First-principles data

Within r²SCAN, cubic CuBC$_{4}$N$_{4}$ (copper(I) tetracyanoborate) (P$\bar{4}$3m) (partner: Ag(001), face: (1 0 0)) is found to have a work of adhesion to Ag(001) by r2SCAN of 0.44 J/m².
Pnma Sr2Si(001) on Fm-3m SrS(100) was studied in r2SCAN+rVV10, where its work of separation equals 0.657 J/m², its shortest distance across equals 2.95 Å and its interface dipole equals 0.349 eV.
Within r2SCAN+rVV10, R3m BaTiO3(11-20) on R-3m CaCN2(11-20) is found to have a work of separation of 1.20 J/m², a shortest distance across of 2.16 Å and an interface dipole of 0.577 eV.
a Nb$_{3}$Sn (110)/La$_{2}$Zr$_{2}$O$_{7}$ (110) Schottky contact was studied in r2SCAN+rVV10 with HSE06 band edges (remark: this method failed a lab check: a barrier's change between two metals on one substrate), where its electron barrier equals 1.37 eV and its hole barrier equals 4.18 eV.
Within r2SCAN+rVV10, W$_{0.25}$Mo$_{0.75}$Se$_{2}$/HfSe$_{2}$ bilayer is found to have a binding energy of 15.6 meV/Å², a spacing of 3.49 Å and an interface dipole of -0.0502 eV.
Within r2SCAN+rVV10 with HSE06 band edges, NaHoS$_{2}$ (10$\bar{1}$4)/cubic La$_{2}$O$_{3}$ (110) (remark: 4f levels left out) is found to have a valence offset (film less substrate) of 1.55 eV and a conduction offset (film less substrate) of -0.253 eV.
CaF$_{2}$ (111)/hexagonal BN (0001) was studied in r2SCAN+rVV10 with HSE06 band edges, where its valence offset (film less substrate) equals -2.80 eV and its conduction offset (film less substrate) equals 1.18 eV.
A-type sesquioxide-structured La$_{2}$O$_{3}$ (0001) covered by NiAl (110) was studied in r2SCAN+rVV10 with HSE06 band edges, where its electron barrier equals 1.87 eV.
Within HSE06 with spin–orbit coupling, the GaSb/Al$_{0.4375}$Ga$_{0.5625}$As$_{0.125}$Sb$_{0.875}$ interface on GaSb(001) is found to have an electron barrier from the first layer into the second of 0.247 eV, a hole barrier from the first layer into the second of 0.230 eV, a computed first layer's gap of 0.589 eV and a computed second layer's gap of 1.07 eV.
Within r2SCAN+rVV10 with HSE06 band edges, a ZrTe$_{2}$ (0001)/CaO (100) Schottky contact (remark: this method failed a lab check: a barrier's change between two metals on one substrate) is found to have an electron barrier of 4.47 eV and a hole barrier of 0.845 eV.
Fm-3m Pt(100) on I-42m Cu2WS4(001) was studied in r2SCAN+rVV10 with HSE06 band edges (remark: this method failed a lab check: a barrier's change between two metals on one substrate), where its electron barrier equals 0.953 eV and its hole barrier equals 1.35 eV.
Within r2SCAN+rVV10, Fm-3m VN(100) on I4/mmm Ca4Bi2O(001) (remark: this method failed a lab check: work of separation) is found to have a work of separation of 0.967 J/m².
Within r2SCAN+rVV10 with HSE06 band edges, ZnTe (110)/MnO (100), lattice match 2 is found to have a valence offset (film less substrate) of -0.362 eV and a conduction offset (film less substrate) of -1.34 eV.
Within r2SCAN+rVV10, Cu$_{2}$SnTe$_{3}$ (010) on a Mo$_{2}$C (101) substrate is found to have a work of separation of 2.24 J/m², a shortest distance across of 2.02 Å and a contact potential of 0.333 eV.
Within r2SCAN+rVV10, orthorhombic Ti$_{2}$Ge$_{3}$Si (Pmma) is found to have a work of adhesion to MgO(001) by r2SCAN+rVV10 of 0.51 J/m².
AlAs (110)/Ca$_{4}$Sb$_{2}$O (001) was studied in r2SCAN+rVV10 with HSE06 band edges, where its valence offset (film less substrate) equals -0.691 eV and its conduction offset (film less substrate) equals -0.0754 eV.